First-principles data

r2SCAN+rVV10 gives an orthorhombic VB(001)/cubic TaN(100) stack a work of separation W_sep of 4.29 J/m2, a minimum interfacial distance of 2.03 Å and a contact potential difference of 0.970 eV.
r2SCAN+rVV10 predicts that a tetragonal ZrS(001)/4H SiC(11-20) stack has a minimum interfacial distance of 2.26 Å and an interface dipole of -1.15 eV.
r2SCAN+rVV10 predicts that a cubic YN(100)/tetragonal ZrO2(001) stack, fit 3 has a work of separation W_sep of 1.38 J/m2, a minimum interfacial distance of 2.07 Å and an interface dipole of -1.86 eV.
r2SCAN+rVV10 predicts that MoSeS/HfNCl bilayer has an interfacial binding energy (Eb) of 14.8 meV Å⁻², an interlayer separation of 3.35 Å and an interface dipole of 0.0987 eV.
r2SCAN+rVV10 with HSE06 band edges predicts that a monoclinic TiS3(001)/cubic InP(110) junction has a valence-band offset (TiS3 minus InP) of -0.259 eV and a conduction-band offset (TiS3 minus InP) of -0.555 eV.
r2SCAN+rVV10 predicts that a rhombohedral SrZrN2(10-14)/rhombohedral CaCN2(11-20) stack has a work of separation W_sep of 0.696 J/m2, a minimum interfacial distance of 2.46 Å and an interface dipole of -0.402 eV.
r2SCAN+rVV10 with HSE06 band edges gives a tetragonal Cu2CdSnS4(103)/tetragonal CuInSe2(103) junction a valence-band offset (Cu2CdSnS4 minus CuInSe2) of -0.165 eV and a conduction-band offset (Cu2CdSnS4 minus CuInSe2) of 0.164 eV.
r2SCAN predicts that L10 TiGa (space group P4/mmm) has a ρ of 6.33 g/cm3, an E_hull (compound itself excluded from the hull) of -18 meV atom⁻¹, a cohesive energy Ec of 4.29 eV per atom and a DOS(EF) of 0.61 per eV per atom.
r2SCAN+rVV10 predicts that PtSeTe on MoTeS (remark: unreliable, as it has next to no gap) has an interfacial binding energy (Eb) of 16.7 meV Å⁻², an interlayer separation of 3.52 Å and an interface dipole of -0.254 eV.
r2SCAN+rVV10 gives a cubic HfN(100)/SiO2(110) [I-42d] stack a minimum interfacial distance of 2.00 Å and an interface dipole of -1.84 eV.
HSE06 gives rhombohedral Ga4CdAs4S (space group R3m) a computed lowest direct bandgap of 1.33 eV.
r2SCAN+rVV10 with HSE06 band edges predicts that P3121 Se(10-10) on Fm-3m ZrO2(110) has a valence-band offset (Se minus ZrO2) of 1.60 eV and a conduction-band offset (Se minus ZrO2) of -1.82 eV.